DFT results

α-cristobalite SiO₂(101) surface with 4.9 single silanol groups per nm², surface O atom (bonded to H and Si, and to In of the adsorbate; donating an H bond to O; level with the adsorbate-free surface's top heavy atom) beside intact adsorbed InEt3, adsorbate coverage of 0.61 per nm² by r2SCAN on r2SCAN+rVV10 geometries -> ground-state QTAIM charge of O -1.49 e, QTAIM charge of O in the presence of the core hole, including the hole's charge -0.93 e
monoclinic HfO2 [P21/c], W on Hf's site next to a vacancy of Hf, charge -2, atom: O with 2 Hf at 1.93 to 2.00 Å, 2.1 Å from the defect by r²SCAN -> O Bader charge q (ground state) -1.19 e, Bader charge difference Δq of O (defective minus pristine crystal) 0.10 e